Compound & Symmetry & Case & Functional & Remark & Result \\
\hline
C & Fd-3m & Ge on C's site next to a vacancy of C, in its lowest form at each charge & HSE06 & - & P_min (q = -1, EF at VBM), lowest principal value of the elastic dipole tensor Pij (P > 0 for expansion) -15.0 eV; intermediate principal component of the defect elastic dipole in charge state -1, Fermi energy at the valence-band maximum, positive for a defect that expands the host 28.0 eV; largest eigenvalue of the defect force-dipole tensor at charge -1, with the Fermi level at the valence band edge (positive when the defect expands the lattice) 34.3 eV \\
orthorhombic Ni2Si & Pnma & randomly distributed Si_Ni substitutional defects, 3.1 defects per 100 lattice sites, i.e. 5% of the Ni sublattice, static lattice, directionally averaged & PBEsol + Kubo-Greenwood & not checked against measurements & residual resistivity ρ0 43.4 μΩ·cm; specific residual resistivity of the defects ρ0/c 14 μΩ cm per % of sites \\
clean (0001) surface of ruthenium & - & one impact of a neutral 5 eV H atom, θi = 0° from the normal, aim point 0.1 Å off the topmost Ru, impact parameter b = 0.10 Å (top Ru) and 1.48 Å (Ru, 2.0 Å deep), T_slab = 0 K, depth = 0 at the topmost host atom, positive downward & r²SCAN molecular dynamics & one trajectory, not a mean; leaves out the loss to the electrons, which may be larger & shortest projectile–atom distance in the 0.3 fs snapshot 2.81 Å; shortest projectile–atom distance in the 2.2 fs snapshot 2.18 Å; shortest projectile–atom distance in the 3.9 fs snapshot 1.54 Å; shortest projectile–atom distance in the 5.8 fs snapshot 1.01 Å; shortest projectile–atom distance in the 6.7 fs snapshot 1.12 Å; shortest projectile–atom distance in the 8.5 fs snapshot 1.79 Å \\
β-Ga2O3 & - & gallium-site vacancy, charge 0, spin 1/2, on the Ga site with 4 O at a mean 1.84 Å, about C1 symmetry, nucleus: Ga with 4 O at 1.80 to 1.99 Å, 2.76 Å from the atom with the most spin & HSE06 & this charge is never the stable one; the isotropic part lacks core polarization & Fermi contact term for ⁶⁹Ga -27.4 MHz; axial hyperfine coupling constant b of ⁶⁹Ga (with A∥ = a + 2b) 1.39 MHz \\